Computed values

α-In2Se3-type monolayer of Al2SSe2 (S-Al-Se-Al-Se from the bottom), also polar but AbBaC-stacked, relaxed at its own lattice parameter, the polar form meaning the one with its fourfold metal underneath; PBEsol (remark: not checked against measurements); energy relative to the polar form: -3.73 meV per 5-atom cell
α-In2Se3-type monolayer of AlGaSeTe2 with Te-Al-Se-Ga-Te stacking from the bottom, relative to the polar form with its fourfold metal at the bottom, AbCaB form (both metals sixfold, middle anion centred), on the polar lattice; PBEsol (remark: not checked against measurements; the gap closes away from the polar form, so it's sensitive to the k-mesh; the polar form is unstable); energy relative to the polar form: 288.74 meV per 5-atom cell
monolayer of Al2SeTe2 adopting the α-In2Se3 structure, layer sequence Te–Al–Se–Al–Te from top to bottom, in a form with sixfold metals and the middle anion centred (AbCaB), on its own relaxed lattice; PBEsol (remark: not checked against measurements; the gap closes away from the polar form, so it's sensitive to the k-mesh); energy relative to the polar form: 290.19 meV per 5-atom cell
single-layer α-In2Se3-structured Al2S2Se with atomic planes S/Al/S/Al/Se from the bottom up, the polar form is the one with its fourfold metal below, in a form with sixfold metals and the middle anion off-centre, on the polar form's lattice; PBEsol (remark: not checked against measurements); energy relative to the polar form: 90.66 meV per 5-atom cell
an α-In2Se3-type monolayer of Ga2Te3, in a form with both metals fourfold, on its own relaxed lattice; PBEsol (remark: not checked against measurements; the gap closes away from the polar form, so it's sensitive to the k-mesh; the polar form is unstable); energy relative to the polar form: -50.32 meV per 5-atom cell